Simulation summary

| Compound | Space group | Case | Functional | Remark | Substitution energy [eV] |
|---|---|---|---|---|---|
| potassium barium thorium sulfide K2BaThS4 | No. 10 | Nb on the Th site (NbTh), 1 in 4 | HSE06 hybrid DFT | doubtful: it includes the strain energy of another functional's geometry | 4.42 |
| Ti2TeSe6 | - | Po on the Te site (PoTe) in a sheet, 1 in 5 | PET-MAD-S 1.6 (machine-learned potential) | - | -0.19 |
| Y4C5 | Pbam | Ge substituting for C (site 3 of 3), 1 in 20 | r2SCAN meta-GGA | - | 1.97 |
| LiScRhSb | F-43m | Pd substituting for Rh, 1 in 8 | vdW-DF-cx | doubtful: it includes the strain energy of another functional's geometry | 0.91 |
| HPbSeBr | No. 12 | Te on the Br site (TeBr), 1 in 6 | r²SCAN+rVV10 | - | 2.43 |
| Sc8P3S4O | No. 166 | Te on the S site (TeS) (site 1 of 2), 1 in 8 | GGA-PBEsol | - | 1.59 |
| Sr2Pd4Zn5 intermetallic | No. 69 | In on the Zn site (InZn) (site 3 of 3), 1 in 15 | r²SCAN+rVV10 | - | 0.08 |
| MgInAlTe4 | I-4 | Pb substituting for In, 1 in 5 | HSE06 hybrid DFT | doubtful: it includes the strain energy of another functional's geometry | 1.29 |
| delafossite PdCoO2 | R-3m | B substituting for Co, 1 in 7 | rMS-RPBEl | doubtful: it includes the strain energy of another functional's geometry | -0.39 |
| barium copper phosphide Ba3Cu4P4 | No. 164 | Sr on the Ba site (SrBa) (site 2 of 2), 1 in 9 | GGA-PBEsol | - | -0.13 |
| rock-salt InAs | Fm-3m | P substituting for As, 1 in 16 | r²SCAN+D3(BJ)+SOC | - | 0.11 |
| 4H-SiC | P63mc | P substituting for C (site 2 of 2), 1 in 16 | GGA-PBEsol | doubtful | 2.64 |